First-principles data

RPBE at r2SCAN's lattice predicts that an O vacancy paired with interstitial H in alpha-quartz germanium dioxide in P3_121, #152 (charge state +1, C1 symmetry) has a bond length H-O (at the defect) of 1.000 Å and a distance H···O (to the nearest acceptor that the defect's H faces) of 1.883 Å. HSE06 at r2SCAN's lattice gives Al on the Sc site paired with interstitial H in cubic scandium oxide (charge state +1, C1 symmetry) a bond length H-O (at the defect) of 0.986 Å, a distance H···O (to the nearest acceptor that the defect's H faces) of 1.751 Å and a mean distance from Al to 2 O neighbours (for the defect's Al) of 1.915 Å. r²SCAN predicts that F on O's site next to interstitial H in alpha-SnO in P4/nmm (charge +2, C1 symmetry) has a bond length H-O (at the defect, 72-site cell, one k-point) of 0.986 Å, a bond length F-Sn (the shortest at the defect, 72-site cell, one k-point) of 2.267 Å and a net spin moment of 0 μB. HSE06 at r2SCAN's lattice gives a Sr vacancy paired with interstitial H in antiferrodistortive strontium titanate (q = -1, point group Cs) (remark: the perfect host has unstable modes in r2SCAN) a bond length H-O (at the defect) of 0.964 Å and a distance H···O (to the nearest acceptor that the defect's H faces) of 2.544 Å.